DFT results

| Formula | Symmetry | Theory | net spin moment [μ_B/atom] |
|---|---|---|---|
| orthorhombic La₆CuIn₅ | Cmmm | r²SCAN | 0.0 |
| orthorhombic Ta₂MnB₂ | Immm | r²SCAN | 0.0 |
| Nb5MoMn4 | P4/mmm | r²SCAN | 0.0 |
| tetragonal ScMnPt₂ | P4/mmm | r²SCAN | 0.0 |
| tetragonal SrFeAgP | P4/nmm | r²SCAN | 0.0 |
| monoclinic BaUTe₆ | P2₁/c | r2SCAN+rVV10 | 0.0 |
| Rb2LiNiF6 | I4/mmm | r2SCAN+U | 0.1 |
| trigonal Hf₃VMn₈ | P3m1 | r²SCAN | 0.0 |
| rhombohedral YMn₄Se₈ | R3̄m | r²SCAN | 1.2 |
| orthorhombic GdOsB₄ | Pbam | r²SCAN | 0.0 |
| tetragonal Fe₃Pt₁₂Al | P4/mmm | r²SCAN | 0.0 |
| Rb2CdPu3O12 | P1 | r²SCAN | 0.1 |
| monoclinic MgMnPt₄Ga₂ | C2/m | r²SCAN | 0.5 |
| hexagonal Yb₂Fe₁₂P₇ | P6̄ | r²SCAN | 0.0 |
| tetragonal Fe₄PdPt₅ | P4/mmm | r²SCAN | 0.0 |
| orthorhombic La₇Co₂Sn₃ | Cmmm | r²SCAN | 0.0 |
| Cs2PaUSe4 | P2/m | r2SCAN+rVV10 | 0.0 |
| PdCr3S6 | R-3 | r²SCAN | 0.2 |
| Ag2CrF6 | P-1 | r2SCAN+U | 0.2 |
| Li2Ba2PuO6 | R-3m | r²SCAN | 0.0 |
| monoclinic K₃AgF₆ | P2₁/c | r²SCAN | 0.2 |
| trigonal CsNaTcF₆ | P3̄1c | r²SCAN | 0.3 |
| orthorhombic CuPtO₃ | Cmmm | r²SCAN | 0.0 |
| monoclinic KNaRu₂O₈ | C2/m | r²SCAN | 0.0 |
| FeWO4Cl | P4/nmm | r2SCAN+U+rVV10 | 0.0 |
| tetragonal MnAm₂O₂Se₂ | P4̄m2 | r²SCAN | 0.0 |
| Ba3BiFe2O8 | P-3m1 | r2SCAN+U | 0.0 |
| tetragonal CeNi₂Ge₂ | I4/mmm | r²SCAN | 0.0 |
| cubic CuNi₅Se₈ | F4̄3m | r²SCAN | 0.1 |
| rhombohedral HgCdF₆ | R3̄ | r²SCAN | 0.0 |
| orthorhombic CaMnP₂ | Pnma | r²SCAN | 0.0 |
| triclinic LiMn₂O₂(PO₄)₂ | P1 | r2SCAN+U | 0.3 |